{"compound": "AlN (aluminum nitride)", "system": "O_i center", "method": "HSE06", "shortest O–N bond length, q = +1 [Å]": 1.36, "shortest O–N bond length, q = 0 [Å]": 1.46, "shortest O–Al bond length, q = -2 [Å]": 1.81}
{"compound": "alpha-Si3N4", "space_group": "P31c", "system": "interstitial O", "method": "DD-RSH-CAM", "shortest O–N bond length, q = +1 [Å]": 1.34, "shortest O–N bond length, q = 0 [Å]": 1.44, "shortest O–Si bond length, q = -2 [Å]": 1.69}